First-principles data

Crystal, Space group, Case, Theory, Remark, Result
FeEr₃Si₃ (001) surface, "C2/m, No. 12", "Er-terminated, with Si beneath", DFT-r2SCAN, -, work function 3.09 eV
NbHf₅C₆ (101̄) surface, "C2/m, No. 12", "NbHf5C6-terminated, with NbHf5C6 beneath", DFT-r2SCAN, -, E_surf 1.77 J/m²
CaH₂P₂O₇, "C2/c, No. 15", Li_Ca defect, r²SCAN with HSE06 band edges, further charges may be stable, acceptor ionization energy (0/1-) 2.54 eV; Ec − ε(0/1-) 5.16 eV
monoclinic HfO₂, "P2₁/c, No. 14", V_O–In_Hf, DFT-r2SCAN, -, ε(1+/1-) − Ev 2.75 eV; ε(1-/2-) − Ev 4.64 eV; ε(2-/3-) − Ev 4.86 eV
ZnCaF₄ (101) surface, "I4₁/a, No. 88", "F-terminated, with Ca beneath", DFT-r2SCAN, -, E_surf 0.75 J/m²
PuPt2, Fd-3m, "(111) surface, ending in half a plane of Pt over Pu", DFT-r2SCAN, -, site-projected magnetic moment of the outermost Pu atoms 5.11 μB
CdAg₂SiSe₄, "I4̄2m, No. 121", "neutral V_Si defect, Si-rich growth conditions", r²SCAN+rVV10, ends as Se on Si's site beside a vacancy of Se, formation energy E_f 3.74 eV
H-type La2Si2O7, P-1, "(010) surface, ending in half a plane of O over O", DFT-r2SCAN, -, E_surf 0.82 J/m²
SmCsSiS₄, "P2₁2₁2₁, No. 19", "Si_S defect, crystallographic site 4a located at 0.12, 0.07, 0.22", r²SCAN+rVV10 with HSE06 band edges, 4f levels left out, ε(2+/1+) − Ev 1.42 eV; Ec − ε(2+/1+) 2.40 eV; ε(1+/0) − Ev 1.81 eV; donor ionization energy (1+/0) 2.01 eV; ε(1-/2-) − Ev 3.03 eV; Ec − ε(1-/2-) 0.79 eV
Ir₂Bi₅O₁₂, "C2/m, No. 12", -, DFT-r2SCAN, -, closest Ir–O contact distance 1.97 Å; closest Bi–O contact distance 2.35 Å
MgNa₆S₄, "P6₃mc, No. 186", "V_S defect, Wyckoff site 2b, x = 1/3, y = 2/3, z = 0.06", r²SCAN with HSE06 band edges, further charges may be stable, emission FWHM at room temperature for hole capture in charge state +1 0.54 eV
CuYBaTe₃, "Cmcm, No. 63", "Fe_Cu defect, under the most favorable growth conditions for the defect", r²SCAN+rVV10 with HSE06 band edges, -, formation energy for EF in the middle of the band gap 0.64 eV
Ba4SrCa4, I4/mmm, "(100) surface, ending in Ba over 2 Ca", DFT-r2SCAN, -, work function 2.59 eV
Ga₃InSb₄ (210) surface, "P4̄3m, No. 215", "terminated by half a layer of InGa, with Sb beneath", r²SCAN+rVV10, -, "shift of the outer In atoms toward the vacuum, relative to the slab midplane -0.78 Å; shift of the outer Ga atoms toward the vacuum, relative to the slab midplane -1.08 Å"
NiW₂B₂ (001) surface, "Immm, No. 71", "NiB₂-terminated, with W beneath and, on the other side, W-terminated, with W beneath", DFT-r2SCAN, -, averaged surface energy E_surf 3.74 J/m²; average tensile surface stress (τ11 + τ22)/2 3.7 N/m
AlZn₂AgSe₄, "I4̄2m, No. 121", Zn_Al defect, r²SCAN with HSE06 band edges, -, number of unpaired electrons in the +1 charge state 0.00; number of unpaired electrons in the 0 charge state 1; number of unpaired electrons in the -1 charge state 0.00
zinc-blende AlAs, -, "C diffusing interstitially, q = 0, unpaired electrons: 2", DFT-r2SCAN, "The search reached its limit of time before it had tried every likely hop, so a lower path is likelier than usual; If the spin changes on the way, to 0 unpaired electrons, the barrier in r2SCAN could be as low as 0.93 eV; If the spin changes on the way, to 0 unpaired electrons, the barrier in HSE06 could be as low as 0.80 eV", energy barrier for migration in three dimensions 1.47 eV
In₃AgRh₂Y₃ (112̄1) surface, "P6̄2m, No. 189", "terminated by half a layer of Ag, with In beneath", DFT-r2SCAN, -, work function 3.93 eV
LaCuZr2N4, Cmcm, "(001) surface, ending in half a plane of LaCuN over N", DFT-r2SCAN, -, E_surf 1.48 J/m²
Sr₀.₂₅₇Ba₀.₇₄₃O₂, "I4/mmm, No. 139", randomly substituted solid solution, DFT-HSE06, -, calculated electronic band gap Eg with SOC included 4.16 eV; calculated band gap bowing parameter -0.69 eV
Ca₅SrO₆ (111) surface, "C2/m, No. 12", "Ca₂O₂-terminated, with SrCaO₂ beneath, from the bulk band edges", DFT-r2SCAN, -, electron affinity χ 0.18 eV
CuAu-ordered InGaP2, P-4m2, "(112) surface, ending in P over InGa, from the bulk band edges", DFT-HSE06, -, electron affinity χ 3.81 eV
stannite Cu2HgGeS4, I-42m, Ge on Cu's site, r²SCAN with HSE06 band edges, further charges may be stable, ε(3+/2+) − Ev 0.32 eV; Ec − ε(3+/2+) 0.77 eV; ε(2+/1+) − Ev 0.33 eV; Ec − ε(2+/1+) 0.75 eV; ε(1+/0) − Ev 1.08 eV; donor ionization energy (1+/0) 0.01 eV
C₃H₁₂NNaO₈P₂ (101) surface, "P1̄, No. 2", "terminated by 2 H (out of H₂O), with O, Na, H₂O, H, O (out of H₂O) and H beneath, from the bulk band edges", r²SCAN+rVV10, -, electron affinity χ 0.41 eV